Simulation summary

1. BaMg2Ag3 [Cmcm]: r2SCAN formation energy -0.21 eV per atom